Within DFT (r2SCAN), AlRu2Y2 (space group Immm) is found to have a formation energy from the elements of -0.51 eV/atom. In2Ag2SeS3 (space group C2) was studied in r²SCAN+rVV10, where its formation energy from the elements equals -0.54 eV/atom. Within DFT (r2SCAN), Co8ScPr3As8 (space group P4/mmm) is found to have a formation energy from the elements of -0.68 eV/atom. WSrN3 (space group P1) was studied in DFT (r2SCAN), where its formation energy from the elements equals -0.82 eV/atom. Ru16Ba7RbO48 (space group P-31m) was studied in DFT (r2SCAN), where its formation energy from the elements equals -1.60 eV/atom. Within DFT (r2SCAN), Ru4Cu3LaO12 (space group Im-3) is found to have a formation energy from the elements of -1.38 eV/atom. Within DFT (r2SCAN), Al3CuAs2Se2 (space group P-4m2) is found to have a formation energy from the elements of -0.68 eV/atom. Within hybrid DFT (HSE06), MnSnTeO6 (space group P321) is found to have a formation energy from the elements of -1.47 eV/atom. Within DFT (r2SCAN), Zn7WGe8As12P4 (space group P1) is found to have a formation energy from the elements of -0.15 eV/atom. Within DFT (r2SCAN), TiNbAs (space group Pnma) is found to have a formation energy from the elements of -0.82 eV/atom. Within r²SCAN+rVV10, In3Sc10Te3 (space group P-62m) is found to have a formation energy from the elements of -0.76 eV/atom. Within r²SCAN+rVV10, Sr2TmGaSe5 (space group Cmc21) is found to have a formation energy from the elements of -1.89 eV/atom.